In the lab, CaSnO3 (Pnma) shows a thermal conductivity of 0.0333 W/(cm K) (ceramic, 338.6 K, sample density 5.08 g/cm3, water absorption 0.57%, longitudinal heat flow) and a thermal conductivity of 0.03 W/(cm K) (ceramic, 337.4 K, sample density 5.08 g/cm3, water absorption 0.57%, longitudinal heat flow). PET-OMat-S (machine-learned potential) gives CaSnO3 (space group R-3) a direction-averaged lattice contribution to the thermal conductivity at room temperature of 9.597 W/m-K, a lattice thermal conductivity perpendicular to the c axis at room temperature of 10.50 W/m-K, a κ_ph ∥ c at room temperature of 7.790 W/m-K and an average lattice thermal conductivity of the isotopically pure crystal at room temperature of 9.737 W/m-K. Experimentally, ZnGeAs2 (I-42d) has a thermal conductivity of 0.11 W/(cm K) (300 K) and a thermal conductivity of 10.5 W/(m K) (298 K). PET-OMat-S (machine-learned potential) predicts that chalcopyrite ZnGeAs₂ has a direction-averaged lattice contribution to the thermal conductivity at room temperature of 14.40 W/m-K, a lattice thermal conductivity perpendicular to the c axis at room temperature of 14.24 W/m-K, a κ_ph ∥ c at room temperature of 14.72 W/m-K and an average lattice thermal conductivity of the isotopically pure crystal at room temperature of 14.79 W/m-K.